Simulation summary

Be3BN3 (space group P63/mmc, No. 194) by PBE → total magnetic moment per atom 0.0 Bohr magnetons per atom
MnF4 (manganese(IV) fluoride) (space group P-421m, No. 113) by r2SCAN+U → theoretical direct gap E_g^dir 2.75 eV